Computed values

When Pd_In in bixbyite indium sesquioxide (space group Ia-3) (In(S6) site, q = +1, without phonon-carrier scattering, n_def = 1e20 cm⁻³) is calculated with PBEsol (partly with r2SCAN force constants) + T-matrix and Boltzmann transport (remark: the same calculation in r2SCAN missed its lab check on dopants that give free carriers; the defect's scattering is probably a little low), the lattice thermal conductivity κ_L at room temperature for a boundary mean free path of 20 nm is 3.45 W/m-K, the lattice thermal conductivity κ_L at room temperature for a boundary mean free path of 100 nm is 5.76 W/m-K and the lattice thermal conductivity κ_L at room temperature for a boundary mean free path of 1000 nm is 9.68 W/m-K.
We ran r2SCAN meta-GGA on boron nitride (BN) (space group F-43m) (tensile loading in the [100] direction, uniaxial stress state) (remark: past the first instability in r2SCAN) and found that its length of the most stretched B–N bond at 27.5% tensile strain is 1.712 Å, its length of the most stretched B–N bond at 30% tensile strain is 1.729 Å, its length of the most stretched B–N bond at 32.5% tensile strain is 1.747 Å, its length of the most stretched B–N bond at 35% tensile strain is 1.766 Å, its length of the most stretched B–N bond at 37.5% tensile strain is 1.785 Å and its length of the most stretched B–N bond at 40% tensile strain is 1.804 Å.
When AlHCl adspecies on the Al termination of CuAl2(001) (theta phase) is calculated with rev-vdW-DF2 (remark: this method missed its lab check), the ΔE_form with Al(s) and HCl(g) as reference states is -1.70 eV.
When an unsupported 6-cation-layer (001) slab cleaved from ferroelectric o-Hf0.5Zr0.5O2 (Pca21) (P ∥ c, alt. Hf/Zr planes, F⁻ ads. on (+) face, H⁺ ads. on (−) face, 1 each per 26 Å²) is calculated with HSE06 on r2SCAN+rVV10 geometries (remark: not checked against measurements), the surface energy σ (mean of both faces, relative to the crystal and free HF at 0 K) is 1.12 J m-2, the relative energy (references: bulk monoclinic P21/c and free HF, 0 K) is 374.3 meV per cation and the energy of the uncleaved crystal above the bulk monoclinic phase (space group P21/c) is 67.1 meV per cation.
When an O atom (bonded to 3 In and 1 Zn at 2.15 to 2.32 Å) in amorphous indium gallium zinc oxide with an atomic ratio of In:Ga:Zn = 1:1:4 (undefected host, quenched structure no. 4) is calculated with LAK on r2SCAN geometries (remark: such values missed their lab check; a learned potential made the glass), the ¹⁷O QCC (C_Q) is 2.29 MHz.
When gaseous Ir(PH3) (name: (phosphine)iridium) is calculated with B2GP-PLYP-D3(BJ)//ωB97X-D3(BJ) (remark: not checked against measurements; a ground state's spin is unsure), the AEA is 0.63 eV and the vertical detachment energy of the anion is 0.70 eV.
We ran PBEsol on r2SCAN+rVV10 geometries on the Ruddlesden-Popper form of Sr5Ti4O13 ((001) film at -3% biaxial strain, space group Ccce, the ideal Ruddlesden-Popper cell's axes a ≤ b) (remark: not checked against measurements) and found that its a-axis Born effective charge averaged over the Sr atoms is 2.46 e, its mean Sr BEC along b is 2.46 e, its mean cc component of the Born effective charge tensor of Sr is 2.67 e, its a-axis Born effective charge averaged over the Ti atoms is 7.39 e, its mean Ti BEC along b is 7.39 e and its mean cc component of the Born effective charge tensor of Ti is 5.95 e.
When Zn_i in diamond cubic elemental silicon (lowest-energy configuration for each charge state) is calculated with r2SCAN meta-GGA, the transition level ε(2+/1+) measured from the VBM is 0.00 eV, the shift per unit pressure of the (+2/+1) defect level measured from the valence band edge, E_T − E_V is -2 meV/GPa and the linear pressure coefficient of E_CBM − ε(+2/+1) is -15 meV/GPa.
We ran scalar-relativistic CCSD(T) on an isolated pair of neutral Te and La atoms (lowest electronic state found, spin-unrestricted) (remark: less sure, as one determinant describes the pair poorly; unlike r2SCAN's) and found that its N_α − N_β at R = 1.8 Å is 1.
When Mo(CO)6 adsorbed on a full inhibitor layer of 1-hexyne (bound by BuCCH → C6H9* + ½ H2; 5.4 per nm²) on bare W(110) (1.48 nm² cell) is calculated with transition-state theory on r2SCAN+rVV10 (remark: not checked against measurements; with estimated vibrations), the log10 of the molecular desorption rate constant in s⁻¹ at 150 °C is 12.3.
When the etch step (*N)3Si(NH2) + HF(g) + HF(g) → (*N)2SiF(NH2) + *NH + HF(g) (HF breaking the Si-N back bond, with a second HF as the proton's relay) on β-Si3N4(10-10) slab capped with 4.5 NH2/nm² and 4.5 NH/nm² (cell area 1.32 nm²) is calculated with r2SCAN+rVV10, the highest occupied orbital energy of the initial slab on the absolute vacuum scale is -4.84 eV, the lowest unoccupied level of the slab relative to the vacuum level before reaction is -0.72 eV, the highest occupied energy level of the slab relative to vacuum after the reaction step and removal of any gaseous product is -4.85 eV and the lowest unoccupied eigenvalue of the reacted slab, referenced to the vacuum level, with no gas-phase products present is -0.70 eV.
We ran r2SCAN + T-matrix and Boltzmann transport on In_Zr in monoclinic zirconium oxide (q = -1, defect density 1×10²⁰ cm⁻³, without phonon-carrier scattering, orientational average) (remark: this method missed its lab check on dopants that give free carriers; the defect's scattering is probably a little low; the host's anharmonic force constants fit less well than usual) and found that its κ_ph at T = 200 K is 15.7 W/m-K, its κ_ph at T = 400 K is 7.63 W/m-K and its κ_ph at T = 600 K is 5.30 W/m-K.
We ran rev-vdW-DF2 on an ordered monolayer of the thiol C10H5F17S (R-SH → RS* + ½ H2, R = 1H,1H,2H,2H-perfluorodecyl) on bare Ta(110) (3.72 molecules per nm², 2 per cell) (remark: this kind of calculation missed its lab check; such changes were mostly too negative) and found that its work function change upon coating is -0.19 eV.
We ran r2SCAN + one-dimensional multiphonon theory with HSE06 coupling on Co on Ga's site in wurtzite GaN (space group P63mc) (net spin 4 μB at charge 0 and 3 μB at charge -1) (remark: other routes probably dominate; such values missed their lab check badly, and real capture can be far faster) and found that its hole trapping cross-section at room temperature, direct multiphonon mechanism, trap charge -1 before capture is 5.4e-19 cm².
When the gas-phase ion-pair formation e⁻ + AsCl2(NCO) → AsCl2⁺ + NCO⁻ + e⁻ is calculated with ωB97M-V//ωB97X-D3(BJ) (remark: not checked against measurements), the E_th (thermochemical, 0 K) is 8.35 eV.
We ran PBEsol on HSE06 geometries on the F_C–V_Si pair in 4H-carborundum (4H polytype, charge -2, spin 1/2, on the hexagonal site of Si and the quasi-cubic site of C, about C1 symmetry, nucleus: Si with 4 C at 1.83 to 1.92 Å, 1.83 Å from the atom with the most spin) (remark: the isotropic part lacks core polarization) and found that its isotropic hyperfine interaction with the ²⁹Si nucleus is 20.7 MHz and its anisotropic HF interaction constant b for ²⁹Si (defined by A∥ = a + 2b) is 0.49 MHz.